At the r2SCAN level, K2Cu2US4 in C2/m shows an electron effective mass along b of 5.3 m_0.
According to r2SCAN+rVV10, Pb2TbUS6 in R3 has an electron effective mass in the ab plane of 4.7 m_0 and an electron effective mass along [001] of 16 m_0.